Computed values

NbTa$_2$HfO$_8$(010) [Imm2, No. 44], slab thickness = 7.0 Å by r²SCAN (remark: doubtful: it includes the strain energy of another functional's geometry) => surface energy 0.94 J/m2
RuWO$_4$(100) [Cmmm, No. 65], slab thickness = 10.1 Å by GGA-PBE (remark: doubtful: it includes the strain energy of another functional's geometry) => surface energy 1.51 J/m2
palladium diarsenide(001) [Pa$\bar{3}$, No. 205], slab thickness = 6.0 Å by GGA-PBE (remark: doubtful: it includes the strain energy of another functional's geometry) => surface energy 0.80 J/m2
SnSi$_2$CGe$_2$(100) [I$\bar{4}$m2, No. 119], slab thickness = 5.5 Å by GGA-PBE (remark: doubtful: it includes the strain energy of another functional's geometry) => surface energy 0.50 J/m2
ordered Ga$_{0.4}$Al$_{0.6}$As(100) [Imm2, No. 44], slab thickness = 6.1 Å by GGA-PBE => surface energy 0.70 J/m2
Sn$_3$SiGeC$_3$(11$\bar{2}$0) [R3m, No. 160], slab thickness = 3.6 Å by revTPSS (remark: doubtful: it includes the strain energy of another functional's geometry) => surface energy 0.56 J/m2
ordered Hf$_{0.5}$Zr$_{0.5}$(11$\bar{2}$0) [P$\bar{6}$m2, No. 187], slab thickness = 11.1 Å by GGA-PBEsol => surface energy 1.95 J/m2
ordered In$_{0.5}$Ga$_{0.5}$P$_{0.25}$As$_{0.75}$(010) [Cm, No. 8], slab thickness = 10.3 Å by GGA-PBEsol => surface energy 0.56 J/m2
In$_3$NAs$_2$(100) [I$\bar{4}$m2, No. 119], slab thickness = 8.1 Å by GGA-PBE (remark: doubtful: it includes the strain energy of another functional's geometry) => surface energy 0.46 J/m2
ordered Sn$_{0.5}$Ge$_{0.5}$(10$\bar{1}$0) [P6$_3$/mmc, No. 194], slab thickness = 14.2 Å by r²SCAN (remark: doubtful: it includes the strain energy of another functional's geometry) => surface energy 0.48 J/m2
tricobalt tetraselenide(001) [C2/m, No. 12], slab thickness = 15.8 Å by PET-OMat-S (machine-learned potential) => surface energy 1.03 J/m2
CdSiO3 [C2/m], (100) surface, 13.5 Å film by LDA (remark: doubtful: it includes the strain energy of another functional's geometry) => surface energy 0.44 J/m2
ordered W$_{0.5}$Mo$_{0.5}$Si$_2$(001) [I4$_1$/amd, No. 141], slab thickness = 11.7 Å by GGA-PBE (remark: doubtful: it includes the strain energy of another functional's geometry) => surface energy 2.46 J/m2
NiPdSeTe(11$\bar{2}$0) [P3m1, No. 156], slab thickness = 5.9 Å by GGA-PBE => surface energy 0.44 J/m2
wurtzite magnesium telluride(10$\bar{1}$0), slab thickness = 12.0 Å by LDA (remark: doubtful: it includes the strain energy of another functional's geometry) => surface energy 0.42 J/m2
rock-salt zinc(II) oxide(001) [Fm$\bar{3}$m, No. 225], slab thickness = 6.4 Å by GGA-PBE (remark: doubtful: it includes the strain energy of another functional's geometry) => surface energy 0.49 J/m2
PtCo$_3$(111) [Pm$\bar{3}$m, No. 221], slab thickness = 6.2 Å by GGA-PBEsol => surface energy 2.23 J/m2
Al$_3$Sb$_2$P(100) [Cmc2$_1$, No. 36], slab thickness = 12.5 Å by SCAN (remark: doubtful: it includes the strain energy of another functional's geometry) => surface energy 0.67 J/m2
CuNaSe(100) [P4/nmm, No. 129], slab thickness = 4.0 Å by SevenNet-l3i5 (machine-learned potential) => surface energy 0.26 J/m2
CuHf(110) [Pm$\bar{3}$m, No. 221], slab thickness = 9.0 Å by PET-MAD-S 1.6 (machine-learned potential) => surface energy 1.86 J/m2
Mn2V2O7 [C2/m], (110) surface, 10.0 Å film by GGA-PBEsol => surface energy 0.62 J/m2
BiSb [R3m], (11-20) surface, 13.3 Å film by r²SCAN (remark: doubtful: it includes the strain energy of another functional's geometry) => surface energy 0.34 J/m2
ordered CoGe$_{0.5}$Si$_{0.5}$(100) [C2/m, No. 12], slab thickness = 11.6 Å by r²SCAN (remark: doubtful: it includes the strain energy of another functional's geometry) => surface energy 1.89 J/m2
cubic silver(I) oxide(111) [Pn$\bar{3}$m, No. 224], slab thickness = 5.6 Å by GGA-PBE => surface energy 0.49 J/m2
ordered PdGe$_{0.5}$Si$_{0.5}$(010) [Pmc2$_1$, No. 26], slab thickness = 18.8 Å by MACE-MPA-0 (machine-learned potential) => surface energy 1.37 J/m2
W$_6$C$_5$(110) [C2/m, No. 12], slab thickness = 13.1 Å by GGA-PBEsol => surface energy 2.40 J/m2
In$_2$NP(11$\bar{2}$0) [P3m1, No. 156], slab thickness = 7.8 Å by PET-MAD-S 1.6 (machine-learned potential) => surface energy 0.51 J/m2
Ni3Al4 [C2/m], (001) surface, 9.0 Å film by GGA-PBEsol => surface energy 1.63 J/m2
NiMgO$_2$(11$\bar{2}$0) [R$\bar{3}$m, No. 166], slab thickness = 6.0 Å by rigid-ion Morse (force field) => surface energy 2.02 J/m2
corundum-type titanium sesquioxide(10$\bar{1}$1), slab thickness = 8.3 Å by BLYP (remark: doubtful: it includes the strain energy of another functional's geometry) => surface energy 1.46 J/m2
Al$_3$CuNi(11$\bar{2}$0) [P$\bar{3}$m1, No. 164], slab thickness = 6.1 Å by LDA (remark: doubtful: it includes the strain energy of another functional's geometry) => surface energy 1.67 J/m2
4H hexagonal elemental silver(0001), slab thickness = 11.7 Å by EAM (force field) => surface energy 0.62 J/m2 [experiment: Ag (Fm-3m): mean surface energy 1.14 J/m² (crystal-vapor)]